First-principles data

* SrTa2O6 (P4/mmm), neutral Ta vacancy, 36-atom cell: DSH calculated gap between filled and empty levels 4.074 eV, net spin moment of the cell 1 μB, largest spin moment on one atom 0.340 μB
* monoclinic Pb4Sn3S7 (Cm), neutral vacancy on the Pb sublattice (site 3 of 4), cell size N_atoms = 42: PBEsol calculated gap between filled and empty levels 0.000 eV
* TaAs2 (C2/m), Bi substituting for As (8-fold site), 1 in 32: HSE06 calculated gap between filled and empty levels 0.102 eV
* orthorhombic Cd2GeAs4 (Pnma), Zn substitutional on Cd, 1 in every 8 substituted: LDA calculated gap between filled and empty levels 0.065 eV
* stannite Cu2HgSiTe4, Ni substitutional on Cu, 1 in every 10 substituted: PBEsol calculated gap between filled and empty levels 0.000 eV
* α-TeO2 (P41212), Mo substituting for Te, 12.5% Mo: TASK calculated gap between filled and empty levels 0.162 eV
* orthorhombic CdHg3Zn4Te8 (Pmm2), In substitutional on Hg (site 2 of 2), 1 in every 6 substituted: optB86b-vdW calculated gap between filled and empty levels 0.000 eV
* trigonal Al2NP (P3m1): OFR2 calculated gap between filled and empty levels 0.000 eV
* hexagonal SnGe5 (P6_3mc), P substitutional on Ge (site 4 of 5), 1 in every 40 substituted: HSE06 calculated gap between filled and empty levels 0.000 eV
* orthorhombic AlB2P2As (Cmc2_1), neutral vacancy on the As sublattice, cell size N_atoms = 72: r2SCAN+D3(BJ) calculated gap between filled and empty levels 0.000 eV
* hexagonal Ti4AlN3 (P6_3/mmc), Br substitutional on N (site 2 of 2), dopant: Br, 4.17%: HSE06 (remark: doubtful: a hybrid seldom loses a moment, so this one has probably kept a false state from its start) calculated gap between filled and empty levels 0.098 eV, net spin moment of the cell 0.000 μB, largest spin moment on one atom 0.003 μB
* Ag3CuF8 (R-3m): r2SCAN+rVV10 (remark: doubtful: the k-points may have missed a band edge, or a crossing of bands) calculated gap between filled and empty levels 0.106 eV
* In3Ga3S2Se4 (P3m1), neutral Ga vacancy (site 2 of 3), 36-atom cell: rVV10 (remark: doubtful: the moment doesn't fit the electron count, so bands are partly filled on this k-mesh) calculated gap between filled and empty levels 0.000 eV
* orthorhombic WMoSe2Te2 (Pmm2), neutral vacancy on the Mo sublattice (next to 4 Se and 2 Te), cell size N_atoms = 24: SOGGA calculated gap between filled and empty levels 0.000 eV
* orthorhombic InGaAsSb (I2_12_12_1), Ge substitutional on As, dopant: Ge, 25%: HSE06 calculated gap between filled and empty levels 0.000 eV
* monoclinic In5AsSb4 (Cm), neutral In-on-Sb antisite defect (site 2 of 4), cell size N_atoms = 30: HSE06 calculated gap between filled and empty levels 0.000 eV